Calculated properties

TiGaSi [Cmcm], at 12 GPa by optB86b-vdW -> volume 13.8 Å³ per atom